Simulation summary

beta-KrF2, at 1.5 GPa by HSE → theoretical band gap E_g 4.6 eV